DFT results

a tetragonal Al₅Ni₂TaTi₂(100) slab (space group P4/mbm) (8.6 Å film) was studied in HSE06 hybrid DFT, where its work function equals 4.04 eV.

Within optB86b-vdW, a tetragonal CuSn₄(101) slab (space group P4/nbm) (8.6 Å film) is found to have a work function of 4.18 eV.

Within r2SCAN+SOC, a tetragonal N₄NbTiZr₂(110) slab (space group P4mm) (8.9 Å film) is found to have a work function of 2.43 eV.

Within rev-vdW-DF2, a (001) slab of Ag₂Au₅Pd₂ (about 8 Å thick (on the ordered crystal's own axes), with Cu for the outermost Au) is found to have a work function of 4.70 eV.

a cubic CaSnZn(110) slab (space group F4̄3m) (11.7 Å film) was studied in GGA-PBEsol, where its work function equals 3.71 eV.

Within DFT-LDA, an ultrathin sheet of monoclinic SSe₇Sn₂Ti₂ (space group Cm) (1 layer) (remark: doubtful) is found to have a work function of 5.98 eV.

an orthorhombic CoRuSi₂Ti₂(010) slab (space group Pmn2₁) (12.2 Å film) was studied in r2SCAN+rVV10, where its work function equals 4.89 eV.

an orthorhombic Co₂Mn(010) slab (space group Cmcm) (6.3 Å film) was studied in r2SCAN meta-GGA (remark: doubtful), where its work function equals 4.63 eV.

an inverse Heusler CoMn₂Sb(110) slab (8.3 Å film) was studied in SCAN+rVV10 (remark: doubtful), where its work function equals 4.52 eV.

Within HISS, a (100) slab of Al₂Ba₃Sn₂ (about 11 Å thick, with In for the outermost Al) is found to have a work function of 3.56 eV.

Within optB88-vdW, the (11-20) surface of NiTe (space group R3m) (20.7 Å film) is found to have a work function of 4.68 eV.

an orthorhombic AlAu₂Sr₂(100) slab (space group Fdd2) (10.8 Å film) was studied in HSE06 hybrid DFT, where its work function equals 2.92 eV.

a cubic CoRuSc₂(110) slab (space group Fm3̄m) (4.4 Å film) was studied in PBEsol+SOC, where its work function equals 3.60 eV.

Within GGA-PBEsol, a rhombohedral Al₂GaNi₄Y(101̄0) slab (space group R3̄m) (3.5 Å film) is found to have a work function of 3.67 eV.

Within GAM, Sb on the Te site in a sheet of HITeZr (1 in 9) (remark: doubtful) is found to have a work function of 4.08 eV.

Bi on the Te site (next to 3 Hf) in a sheet of Hf₂Se₂Te₄Ti (1 in 12) was studied in v2-sregTM, where its work function equals 5.08 eV.

Within r2SCAN+SOC, a (0001) film of V4Mo (about 9 Å thick ({111} on the underlying cubic axes)) is found to have a work function of 3.71 eV.

Within r2SCAN meta-GGA, the (110) surface of Ta5Ru (space group P4/mmm) (6.8 Å film) is found to have a work function of 4.67 eV.

a hexagonal AgCo₃Ni₂(112̄0) slab (space group P6̄m2) (7.6 Å film) was studied in GGA-PBEsol, where its work function equals 4.43 eV.

The (100) surface of Rb2NiAs2 (space group Cmcm) (10.2 Å film) was studied in r2SCAN meta-GGA, where its work function equals 2.63 eV.

Within HSE06 hybrid DFT, a tetragonal AgGd₂Zn(110) slab (space group P4/mmm) (10.1 Å film) is found to have a work function of 3.22 eV.

The (11-20) surface of VW3CN3 (space group P3m1) (4.3 Å film) was studied in HSE06 hybrid DFT, where its work function equals 4.28 eV.

In on the Sn site in a sheet of HfS₆Sn₂ (1 in 8) was studied in r2SCAN meta-GGA, where its work function equals 7.18 eV.

a tetragonal Ir₃Si(101) slab (space group I4/mcm) (8.7 Å film) was studied in mBEEF, where its work function equals 5.31 eV.